Calculations on the reaction Ga-O + NH3 → Ga-NH2 + H-O of one molecule with one Ga-O bond in a-Ga2O3 (at one Ga–O–Ga bridge of 103° chosen for a low-energy transition state and product, scissile bond 1.79 Å, 4 O around the attacked Ga, 2 Ga around the leaving O) with r2SCAN+rVV10 (remark: this method missed its lab check on reaction energies; a learned potential made the glass; other bonds change too; the search is unsure in glasses with a metal; the attacked bond doesn't fully break; includes a lasting rearrangement of the glass) yield a change in Gibbs free energy on reaction at 1 bar per gaseous species and 25 °C of -0.59 eV, a change in Gibbs free energy on reaction at 1 bar per gaseous species and 400 °C of 0.04 eV and a change in Gibbs free energy on reaction at 1 bar per gaseous species and 900 °C of 0.85 eV.

With r2SCAN, we obtain for iridium diffusion by exchange with a vacancy in trigonal intermetallic Ni2Al3 (space group P-3m1) (substitutional on the Ni site, paired with V_Ni) (remark: this method missed its lab check) an activation energy of diffusion at a fixed vacancy concentration of 3.09 eV.

Calculations on a surface In atom (bonded to 5 O, and to F of the adsorbate; 0.9 Å below the adsorbate-free surface's top heavy atom) beside reacted WF6 (split into F5W (on In and O) and F (on In)) on pristine bixbyite-type In2O3(111) (adsorbate coverage of 0.56 per nm²) with r2SCAN+rVV10 (remark: other products may be lower) yield a minimum In–O bond length of 2.12 angstrom, a longest In–O bond length of 2.23 angstrom and a length of the In-F bond to the adsorbed species of 2.22 angstrom.

Calculations on Cl loss from adsorbed NiCl2 to give NiCl* and Cl* on the Ni/Si termination of NiSi(111) after preadsorption of 3.5 N(CH3)2/nm² (supercell area of 1.16 nm²) with harmonic transition-state theory on r2SCAN+rVV10//rev-vdW-DF2 (remark: the same calculation in rev-vdW-DF2 missed its lab check on clean surfaces' barriers; the layer rearranges into a higher form than its reference, and a lower one may exist; it may split as it lands) yield a 200 °C forward rate constant, log10(k/s⁻¹) of 6.1, a 300 °C forward rate constant, log10(k/s⁻¹) of 7.2 and a 400 °C forward rate constant, log10(k/s⁻¹) of 8.0.

Calculations on B on C's site next to a vacancy of C in C (space group Fd-3m) (net spin 2 μB at charge -1 and 1 μB at charge -2) with HISS (remark: the pair isn't bound at some charges; such values missed their lab check) yield a reorganization energy in charge state -1, from the optimized geometry of charge state -2 of 0.20 eV, a Huang–Rhys factor on the q = -1 potential energy surface, starting from the q = -2 structure of 2.9, an effective phonon energy at charge -1, -1/-2 configuration coordinate of 69 meV, a reorganization energy in charge state -2, from the optimized geometry of charge state -1 of 0.18 eV, a Huang–Rhys factor on the q = -2 potential energy surface, starting from the q = -1 structure of 2.8 and an effective phonon energy at charge -2, -1/-2 configuration coordinate of 65 meV.

With HISS, we obtain for an O vacancy with added H and F near the interface of amorphous SiO2 on amorphous InGaZnO4 (d_int = 6.4 Å (in a-InGaZnO4, from interface #1)) (remark: one site in one model; a nearby site is lower; a lower state of another sort isn't counted; a lower structure may be missing; not checked against measurements) an Eb relative to isolated H and F atoms (positive if bound), charge state q = +2 before and after binding of 8.40 eV, a H + F binding energy vs. free atoms, positive when bound, EF at the a-InGaZnO4 VBM of 8.40 eV and a H+F co-passivation binding energy relative to one free atom of each (positive if bound), Fermi level at the center of the amorphous InGaZnO4 bandgap of 8.40 eV.

With r2SCAN on HSE06 geometries, we obtain for a nearest-neighbor Sc_Hf–Ta_Hf pair in baddeleyite-type HfO2 (charge -1, spin 1/2, about C1 symmetry, nucleus: O with 1 Ta at 2.02 Å and 2 Hf at 2.07 to 2.12 Å, 2.02 Å from the atom with the most spin) a net spin within the atom's Voronoi cell of 0.035 electrons.

With HSE06, we obtain for C on Al's site next to a vacancy of Al in α-Al2O3 (space group R-3c) (charge +2, spin 2, about C1 symmetry, nucleus: Al with 6 O at 1.83 to 2.01 Å, 1.86 Å from the atom with the most spin) (remark: the ground state is unsure) an aluminum-27 nuclear quadrupole coupling eQV_zz/h of -2.84 MHz, an EFG asymmetry parameter η of 0.69, a net spin within the atom's Voronoi cell of -0.008 electrons, a s-projected spin magnetization within the atom's PAW sphere of -0.003 electrons, a p-projected spin magnetization within the atom's PAW sphere of -0.005 electrons and a d-orbital spin population in the atom's PAW sphere of -0.001 electrons.